DFT results

[rev-vdW-DF2] clean (0001) surface of ruthenium, band of the symmetric Ru-O stretch of O bonded to three Ru (the higher in wavenumber of 2 such; one mode per cell) at the reacting site after the step RuO4 → RuO3* + O*, lateral cell size 1.0 nm² (remark: not checked against measurements; the product may have lower forms): integrated IR absorption intensity per cell, polarised along the surface normal = 1.5 km/mol
[r2SCAN meta-GGA] sigma-5 (310)[001] symmetric tilt grain boundary in fcc Ir with Ag impurity, solute on the Ir site 1.8 Å away from the interface plane, boundary area of 0.94 nm² per solute atom (remark: this method missed its lab check): E_seg vs. substitutional solute in bulk Ir (E_seg < 0: segregation favored) = -0.09 eV